Calculated properties

Crystal & Space group & Functional & Result \\
\hline
Ag3 Al1 Ga4 Sr2 & P-4m2, #115 & r2SCAN meta-GGA & unscreened intraband plasma energy 5.33 eV; unscreened plasma energy (minimum over polarisation directions) 4.12 eV; lowest plasmon energy ħω_pl 12.04 eV; −ε1/ε2 at 633 nm 0.54; solar absorptivity of the opaque material 32 %; luminous transmittance of a 10 nm thick film 32 % \\
O2 Pd1 Sr1 & Cmme, #67 & r2SCAN meta-GGA & unscreened intraband plasma energy 1.82 eV; unscreened plasma energy (minimum over polarisation directions) 0.67 eV; lowest plasmon energy ħω_pl 1.12 eV; width of the transparent region above the plasmon frequency 0.00 eV; solar absorptivity of the opaque material 73 %; luminous transmittance of a 10 nm thick film 79 % \\
Ni5 Sc4 Sr1 & P4/mmm, #123 & r2SCAN meta-GGA & unscreened intraband plasma energy 4.74 eV; unscreened plasma energy (minimum over polarisation directions) 2.48 eV; lowest plasmon energy ħω_pl 12.43 eV; −ε1/ε2 at 633 nm 0.25; solar absorptivity of the opaque material 40 %; luminous transmittance of a 10 nm thick film 44 % \\
Au1 Hg1 Mg2 Sc2 Zn2 & P-4m2, #115 & r2SCAN meta-GGA & unscreened intraband plasma energy 4.86 eV; unscreened plasma energy (minimum over polarisation directions) 4.62 eV; lowest plasmon energy ħω_pl 12.30 eV; −ε1/ε2 at 633 nm 0.24; solar absorptivity of the opaque material 40 %; luminous transmittance of a 10 nm thick film 40 % \\